Computed values

Compound & Case & Theory & Remark & ⁷¹Ga quadrupole coupling C_Q (eQV_zz/h) [MHz] \\
\hline
amorphous InGaZnO4 & Ga atom (bonded to 4 O; 3.36 Å from the defect) at interstitial H (charge -1; as H on metal; nearest metals Zn at 1.7 Å, In at 1.9 Å, Zn at 2.6 Å, Zn at 3.4 Å and Ga at 3.4 Å) & HSE06 on r²SCAN geometries & such values missed their lab check; a learned potential made the glass; usually not the lowest form at this charge & 23.6 \\